Computed values

HSE06 run on TiFeSbO6 [P-31c] finished: calculated bandgap energy = 3.37 eV
r²SCAN run on DyAl3 [R-3m] finished: volume-specific absorption cross-section σ_abs/V of a small sphere in H₂O (400–700 nm) = 10 μm²/μm³, volume-specific absorption cross-section σ_abs/V of a small sphere in H₂O (700–1350 nm) = 4.2 μm²/μm³